First-principles data

[r²SCAN] InGaZnO4 in a low-density amorphous state at 5.24 g/cm³, Ga atom (bonded to 4 O; 3.91 Å from the defect) at an O vacancy (charge +2; the missing O was bonded to 1 Ga and 2 Zn; nearest metals Zn at 2.1 Å, Zn at 3.1 Å, Zn at 3.3 Å, Zn at 3.4 Å and In at 3.4 Å) (remark: not checked against measurements; a learned potential made the glass; includes a lasting rearrangement of the glass; without the cell's charged background, about 0.2 eV higher per unit of positive charge; with the core hole its sign may differ): ΔE_B(Ga 1s, initial state) with respect to the pristine-film Ga average = -0.13 eV, initial-state Ga 1s core-level shift (CLS) from the same atom's binding energy in the pristine structure = 0.04 eV